DFT results

The reaction Zn(C2H5)2(g) → ZnC2H5* + C2H5* (dissociative adsorption; ZnC2H5 goes to the As atom and C2H5 to the In atom) at a threefold atom at the trench's edge and the dimer atom that it bears (bare In and bare As) on clean InAs(001) with the β2(2×4) reconstruction (2.96 nm² cell) was studied in r2SCAN+rVV10, where its d(Zn-As) of the new bond, product equals 2.33 Å and its d(C-In) of the new bond, product equals 2.19 Å.